{"compound": "tetragonal KNi3F10", "space_group": "I-42m, #121", "method": "PBE+U", "net magnetization [μ_B/atom]": 0.00}